First-principles data

- CeO6PdRa2 in Fm-3m, no. 225: DFT (r2SCAN) cell volume per atom 15.3 Å^3/atom
- AlFeMgO4 in P4122, no. 91: r²SCAN+U cell volume per atom 10.1 Å^3/atom
- In4MgNi2Sr in Amm2, no. 38: DFT (r2SCAN) cell volume per atom 21.1 Å^3/atom
- Cl6LiNa2Ni in P1, no. 1: r²SCAN+U cell volume per atom 21.5 Å^3/atom
- AgO4Se in P-1, no. 2: DFT (r2SCAN) cell volume per atom 15.3 Å^3/atom
- Br6Li2PbSr in R3, no. 146: r²SCAN+rVV10 cell volume per atom 28.8 Å^3/atom
- Ca3CdCl8 in R-3m, no. 166: r²SCAN+rVV10 cell volume per atom 26.7 Å^3/atom
- H3Li4N3Zn in Imm2, no. 44: DFT (r2SCAN) cell volume per atom 8.0 Å^3/atom
- Br6K2LiPu in P21/c, no. 14: r²SCAN+rVV10 cell volume per atom 31.1 Å^3/atom
- C17H15BrO4 in Pc, no. 7: r²SCAN+rVV10 cell volume per atom 9.9 Å^3/atom
- Ni3Rh2Ir2 in C2/m: DFT (r2SCAN) cell volume per atom 12.6 Å^3/atom
- Br6LiNaZn2 in C2/c, no. 15: r²SCAN+rVV10 cell volume per atom 26.8 Å^3/atom